Calculated properties

Within HSE06, P42/nmc tetragonal ZrO2, Ca on 3.12% of cation sites, compensating O vacancies on 1.56% of O sites (cell and ions relaxed to zero stress, single Zr31CaO63 SQS cell) (remark: not checked against measurements) is found to have a pseudocubic lattice parameter, shortest axis of 5.085 Å, a median of the three pseudocubic lattice parameters of 5.085 Å and a pseudocubic long-axis length of 5.191 Å.